{"compound": "YB", "space_group": "R-3m", "method": "PET-OMAD-S (machine-learned potential)", "remark": "without LO-TO splitting", "highest phonon wavenumber at q = 0 (without LO–TO splitting) [cm^-1]": 654}
{"compound": "Ta4Cr3", "space_group": "P6/mmm", "method": "HSE", "N(E) within ~0.2 eV of E_F [states/eV per atom]": 0.521, "arithmetic mean of the Voigt and Reuss shear moduli [GPa]": 83.25, "VRH-averaged elastic modulus E [GPa]": 223.9, "stiffness matrix element C11 [GPa]": 383.5, "stiffness matrix element C12 [GPa]": 216.2, "stiffness matrix element C13 [GPa]": 141.3}
{"compound": "monoclinic ordered Mg0.6Zn0.4O", "space_group": "C2/m, No. 12", "system": "-1.5% equibiaxial strain in (010)", "method": "HSE", "average volume per atom [Å3/atom]": 9.3}
{"compound": "trigonal CaLaAuCu", "space_group": "P3m1, No. 156", "method": "HSE03+SOC", "average volume per atom [Å3/atom]": 27.2}